reaction Ti(N(CH3)2)2Cl2(g) + 4 SiHCl3(g) → TiSi2(s) + 2 SiCl4(g) + 2 CH3NCH2(g) + 6 HCl(g) | CCSD(T) with measured sublimation enthalpies and rev-vdW-DF2's formation energy of the solid | ΔH_298K for the reaction 6.67 eV
H$_{3}$O⁺-assisted hydrolysis of Si(OH)$_{3}$–OSiH$_{3}$ (a cluster mimicking SiO$_{2}$) at the Si–O bond in water, 1 further explicit water, etchant at 1 mol/L, associative path | DLPNO-CCSD(T)/CBS//B3LYP-D4 plus ωB97M-V/SMD solvation (remark: this method missed its lab check; with so few waters the separated reactants lie too high, so the etchant seems too reactive) | Gibbs free energy barrier at 25 °C (largest rise from the reactants or any preceding minimum) 79.4 kJ/mol | log10 of the reaction rate per bond in 1/s from the Eyring equation at 25 °C with 1 M etchant -1.1
Ni occupying Al sites at a symmetric tilt boundary in CsCl-type NiAl (Σ = 5, boundary plane (210), tilt axis [001]), number of solute atoms per unit GB area = 5.45 nm⁻² | r2SCAN + Landauer transport (remark: this method missed its lab check on pure metals' clean boundaries; may not be converged) | excess specific resistance relative to the clean boundary 0.261 fΩ m² | resistance-area product 1.08 fΩ m² | ⟨R⟩, average electron reflection probability 52.3 % | area-normalised Landauer conductance, G/A 0.4852 ×10¹⁵ S/m²
amorphous InGaZnO$_{4}$ cooled from the melt at 270 K/ps, O atom (bonded to 1 In and 2 Ga; to 2 In and 1 Ga without the defect; 3.05 Å from the defect) at interstitial H (charge -1; as H on metal; nearest metals In at 1.8 Å, Zn at 2.1 Å, In at 2.8 Å, Ga at 3.1 Å and Zn at 3.3 Å) | DFT (r2SCAN) (remark: not checked against measurements; a learned potential made the glass; usually not the lowest form at this charge; includes a lasting rearrangement of the glass; without the cell's charged background, about 0.2 eV higher per unit of positive charge; with the core hole its sign may differ) | initial-state O 1s core-level binding energy shift relative to the O average in the defect-free film 0.15 eV | initial-state O 1s core-level binding energy shift relative to the same atom in the defect-free structure 0.20 eV
amorphous oxide of In and Ga in the atomic ratio 1:1, Ga atom (neighbours O at 1.82, 1.83, 1.84 and 1.89 Å; nearest metal Ga at 2.99 Å), pristine, quenched model 1 | LAK ΔSCF on r2SCAN geometries (remark: not checked against measurements; a learned potential made the glass) | Ga 2p XPS binding energy shift vs. the mean over Ga atoms in the defect-free film 0.01 eV
amorphous multicomponent oxide with In, Ga and Zn cations in a mole ratio of 2:1:3, Zn atom (neighbours O at 1.98, 2.01, 2.03 and 2.03 Å; nearest metal Zn at 2.90 Å; 1.84 Å from the defect) at an O vacancy (charge +2; the missing O was bonded to 1 In, 1 Ga and 2 Zn; nearest metals Zn at 1.8 Å, In at 2.1 Å, Zn at 2.5 Å, Ga at 2.7 Å and Zn at 3.1 Å) | r2SCAN ΔSCF (remark: not checked against measurements; a learned potential made the glass; includes a lasting rearrangement of the glass; without the cell's charged background, about 0.2 eV higher per unit of positive charge) | Zn 2p XPS binding energy shift vs. the mean over Zn atoms in the defect-free film 0.88 eV
oxygen-vacancy–sulfur complex near the interface of an amorphous HfO$_{2}$ film on amorphous InGa$_{3}$Zn$_{2}$O$_{8}$, 0.2 Å deep in a-HfO$_{2}$, measured from interface 1 | hybrid DFT (HSE06) (remark: one site in one model; one charge is only metastable; the glass itself may hold the carrier; includes a wider rearrangement of the stack; its depth differs with its charge; this method missed its lab check) | thermodynamic charge-state transition energy (+4/+3) measured from the valence band top of amorphous InGa$_{3}$Zn$_{2}$O$_{8}$ 3.78 eV
clean W(110), reaction AlMe2(OiPr) → AlC4H10O* + CH3* (AlMe2(OiPr) = isopropoxodimethylaluminium) at a full inhibitor layer of acetic acid (bound by AcOH → C2H3O2* + ½ H2; 7.4 per nm²), surface cell area 1.48 nm², p = 10 Pa | transition-state theory on optB88-vdW//r2SCAN+rVV10 (remark: not checked against measurements; from a constrained structure, not a true saddle; the final products' energy is unknown; with estimated vibrations) | log10 of net reaction events per site per second at 150 °C, disregarding competing reactions -81.0 | log10 of net reaction events per site per second at 250 °C, disregarding competing reactions -64.2 | log10 of net reaction events per site per second at 350 °C, disregarding competing reactions -54.3
clean Ru(0001), surface Ru atom (bonded to 9 Ru, and to S of the adsorbate; 0.1 Å above the adsorbate-free surface's top heavy atom; one of 2 alike) beside intact adsorbed EtSH, 0.99 nm⁻² coverage | r2SCAN on r2SCAN+rVV10 geometries (remark: at best metastable, as a reacted form is lower) | ground-state q$_{Bader}$(Ru) 0.01 e | Bader charge on Ru in the core-hole state, including the charge of the hole -0.27 e
clean ($\bar{1}$11) face of ZrO$_{2}$ in the monoclinic phase, surface Zr atom (bonded to 6 O, and to N of the adsorbate; 0.8 Å below the adsorbate-free surface's top heavy atom) beside intact adsorbed SiMe3(NMe2), 0.75 nm⁻² coverage | r2SCAN ΔSCF on r2SCAN+rVV10 geometries (remark: its lab check passed, but had no case like this; less sure for a transition metal in a compound) | Zr 3d5/2 core-level shift with respect to the substrate line -0.11 eV | Zr 3d5/2 BE shift from the substrate line (initial-state part only) -0.13 eV | final-state (screening) contribution to the Zr 3d5/2 binding energy shift from the substrate line 0.02 eV
diamond cubic Si (space group Fd-3m), Ag on Si's site, in its lowest form at each charge | DD-r2SCAN (remark: the spin is unsure) | (0/−) CTL above the VBM 0.68 eV | pressure coefficient of ε(0/-1) − E$_{V}$ -11 meV/GPa | d(E$_{C}$ − E$_{T}$)/dp, 0/-1 level -6 meV/GPa; vs experiment: Si (Fd-3m): defect level above the valence band 0.34 eV (for Ag, 300 K, acceptor)
amorphous SiO$_{2}$ with a surface F coverage of 4.1 nm⁻², etch step (*O)SiF3 + HF(g) + HF(g) → *OH + HF(g) + SiF4(g) (HF breaking the last Si-O back bond, with a second HF as the proton's relay; once the site has reacted with 1 HF), surface Si with pre-reaction bonds to F of 1.56, 1.57 and 1.57 Å and to O of 1.61 Å, of which the 1.61 Å one breaks, lateral cell area 1.45 nm² | r2SCAN+rVV10 (remark: one patch of a glass that a learned potential made; one site of one small amorphous model; the surface is metastable, as it has a lower form) | TS imaginary frequency (lower bound) 653 1/cm
Ga dangling bond (two As and one O neighbours) near the interface of Al$_{2}$O$_{3}$ on Ga-terminated GaAs(001), 0.7 Å into GaAs from interface 1 (cation-terminated top (001) face of GaAs, in contact with Al$_{2}$O$_{3}$) | hybrid DFT (HSE06) (remark: one site in one model; a metastable level; this method failed its lab check on Si and SiC) | thermodynamic charge transition level ε(+1/0) referenced to the GaAs valence band maximum 1.15 eV | E$_{c}$ − E(+1/0), GaAs 0.10 eV | thermodynamic charge-state transition energy (+1/0) measured from the valence band top of amorphous Al$_{2}$O$_{3}$ 3.91 eV | (+1/0) charge transition level below the CBM of amorphous Al$_{2}$O$_{3}$ 1.53 eV | thermodynamic charge transition level ε(0/-1) referenced to the GaAs valence band maximum 1.12 eV | E$_{c}$ − E(0/-1), GaAs 0.13 eV
Σ73 (1 1 12)[1-10] symmetric tilt grain boundary in bcc Mo | DFT (PBEsol) (remark: the same calculation in r2SCAN missed its lab check; may depend on the cell's size) | grain boundary formation energy 1.596 J/m^2
random fcc Cu$_{0.833}$Ni$_{0.167}$ solid solution | DFT (r2SCAN) | average Bader charge on Cu 0.01 e | average Bader charge on Ni -0.06 e
gas-phase reaction SiI3N(C(CH3)(NCH(CH3)2))(CH(CH3)2) → SiI3N(C(CH3)(NCH(CH3)2))(CHCH3) + CH3 | r2SCAN+rVV10//PBE0-D3(BJ) (remark: not checked against measurements) | enthalpy of reaction at 298 K 283.8 kJ/mol
gas-phase reaction SiCl3(OSiH3) → SiCl3 + OSiH3 | a collision-limit estimate on ωB97M-V//PBE0-D3(BJ) (remark: not checked against measurements) | upper-bound log10 k(p→∞) at 200 °C, with k in s⁻¹ -43.2 | upper-bound log10 k(p→∞) at 300 °C, with k in s⁻¹ -32.3 | upper-bound log10 k(p→∞) at 400 °C, with k in s⁻¹ -24.7
cleavage of the In(CF$_{3}$)–CF$_{3}$ bond in gas-phase In(CF$_{3}$)$_{2}$ | r2SCAN-D4//ωB97X-D3(BJ) (remark: not checked against measurements) | energy required to break the bond at T = 0 K 0.91 eV
gas-phase reaction NbCl5(OMe2) → NbCl5 + Me2O | a collision-limit estimate on r2SCAN-D4//PBE0-D3(BJ) (remark: not checked against measurements) | upper-bound log10 k(p→∞) at 200 °C, with k in s⁻¹ 10.4 | upper-bound log10 k(p→∞) at 300 °C, with k in s⁻¹ 11.7 | upper-bound log10 k(p→∞) at 400 °C, with k in s⁻¹ 12.5
electron-impact dissociative attachment of CoO(OH)$_{2}$ gas forming Co(OH)$_{2}$ and O⁻ | B2GP-PLYP-D3(BJ)//ωB97X-D3(BJ) (remark: not checked against measurements) | reaction threshold energy from thermochemistry at 0 K 0.23 eV
amorphous multicomponent oxide with In, Ga and Zn cations in a mole ratio of 2:2:1, O atom (neighbours Ga at 1.92 Å (which has 5 O), In at 2.05 Å (5 O), In at 2.12 Å (6 O)), melt-quench model no. 4, without defects, 1 eV smearing, energy calibration from the experimental ZnO peak position | r2SCAN with half a core hole (remark: not checked against measurements; a learned potential made the glass) | absolute height of the 1st of 4 peaks in the oxygen K-edge absorption spectrum 1.13 Mb | O K-edge XANES peak height (absolute cross section, 2nd of 4 peaks) 0.79 Mb | absolute height of the 3rd of 4 oxygen K-edge absorption peaks 0.93 Mb | O K-edge XAS peak cross-section (peak 4 of 4) 0.43 Mb
wurtzite gallium mononitride (space group P6$_{3}$mc), N vacancy adjacent to Mg on the Ga site, charge +1, spin 1/2, about Cs symmetry, nucleus: N with 4 Ga at 1.90 to 1.97 Å, 1.9 Å from the atom with the most spin, mean of 2 alike | hybrid DFT (HSE06) (remark: this charge is never the stable one) | a$_{iso}$(¹⁴N) 5.41 MHz | ¹⁴N dipolar HFCC A$_{dip}$ (A∥ = A$_{iso}$ + 2A_dip) 1.61 MHz | ¹⁴N quadrupole coupling constant e²qQ/h 0.72 MHz | quadrupolar asymmetry parameter η$_{Q}$ 0.35 | spin density integrated over the atom's Voronoi cell 0.030 electrons | s contribution to the site's PAW-sphere spin magnetisation 0.002 electrons
amorphous In-Ga-Zn oxide (In:Ga:Zn = 3:2:1), H atom (neighbours Ga at 1.64 Å (which has 3 O), Zn at 1.80 Å (4 O); nearest O at 2.60 and 2.60 Å) at an O vacancy holding one H (charge 0; as H on metal; the missing O was bonded to 1 In, 1 Ga and 1 Zn; nearest metals Zn at 1.9 Å, Ga at 1.9 Å, In at 2.2 Å, Ga at 3.3 Å and Ga at 3.8 Å) | HSE06 on r2SCAN geometries (remark: not checked against measurements; a learned potential made the glass; this form is never the stable one in HSE06) | ¹H a$_{iso}$ 35 MHz | ¹H hyperfine coupling tensor principal component (smallest in magnitude) 33.1 MHz | intermediate-magnitude principal value of the ¹H hyperfine tensor 33.2 MHz | principal ¹H hyperfine coupling constant of greatest magnitude 38.9 MHz
first intermediate in the aqueous cleavage of the In-O bond of [In(OH)3-OSi(OH)3]⁻ (a cluster model of a silicate of In) by H3PO4, 3 further explicit waters, etchant at 1 mol/L, a path on which the metal first binds the new group; at this point: with the bond whole and a new group other than water on the metal | ωB97M-V/SMD//B3LYP-D4 | Wiberg bond order (WBO) of the indium–oxygen bond to the leaving group 0.44 | central In atomic charge (IAO) 1.56 e | IAO partial charge of the leaving oxygen atom -1.05 e